At the r2SCAN level, Mo substituting for Cr in HfCrAl6 in P4/mmm (1 in 4) shows a DOS within ~0.4 eV of EF of 0.314 states/eV per atom, a spin polarization near the Fermi level of -13.72 %, a total spin moment per cell of 8.059 Bohr magnetons and a max. atomic spin moment ms of 2.996 Bohr magnetons.
At the HISS level, Mg3Zr in P4/mmm shows a DOS within ~0.4 eV of EF of 0.462 states/eV per atom.
According to PBEsol, a neutral Ti-on-Hf antisite in HfTiN2 in P63/mmc (32-atom cell) has a DOS within ~0.4 eV of EF of 0.203 states/eV per atom.
According to HSE06, zirconium disilicide in C2/c, monoclinic has a DOS within ~0.4 eV of EF of 0.210 states/eV per atom.
According to r2SCAN, a vanadium atom occupying a Nb lattice site (8-fold site) in Nb4Mo3Cr in P4/mmm, tetragonal (1 out of 16) has a DOS within ~0.4 eV of EF of 0.788 states/eV per atom.
At the r2SCAN+rVV10 level, a Ga atom occupying a Pt lattice site in HfRhPtZn in I-4m2, tetragonal (1 out of 8) shows a DOS within ~0.4 eV of EF of 0.345 states/eV per atom.
At the mBEEF level, Ti2V2C3N in R-3m, rhombohedral shows a DOS within ~0.4 eV of EF of 0.437 states/eV per atom.
According to PBEsol, a neutral Mo antisite on the Ga site in Mo6PtGa in Pm-3, cubic (32-atom simulation cell) has a DOS within ~0.4 eV of EF of 0.705 states/eV per atom.
According to HSE06, Cu substituting for Ni in YbNi4Cd in F-43m (1 in 16) has a DOS within ~0.4 eV of EF of 0.391 states/eV per atom, a spin polarization near the Fermi level of -40.87 % and a max. atomic spin moment ms of 0.746 Bohr magnetons.
According to OFR2, Ta3Mo3C5N in P2, monoclinic has a DOS within ~0.4 eV of EF of 0.498 states/eV per atom.
According to r2SCAN, a neutral Al vacancy in Zn7Al in Fm-3m (32-atom cell) (remark: doubtful) has a DOS within ~0.4 eV of EF of 0.317 states/eV per atom.
At the r2SCAN level, a Zn atom occupying a Cu lattice site in BaMgCu2Si2 in P-3m1, trigonal (12.5% Zn substitution) shows a DOS within ~0.4 eV of EF of 0.402 states/eV per atom.